Simulation summary

Q: What does r2SCAN+rVV10 give for a V_S–O complex near the a-Al₂O₃/1L-MoS₂ interface (1.5 Å into the monolayer MoS2 from interface 1) (remark: one site in one model; not checked against measurements)?
A: The binding energy of O relative to a free O atom (positive if bound), charge state 0 before and after binding is 7.16 eV, the O binding energy vs. the free atom, positive when bound, EF at the 1L-MoS₂ VBM is 7.16 eV and the E_bind (free O atom reference, >0 = bound), EF at midgap of single-layer MoS₂ is 7.16 eV.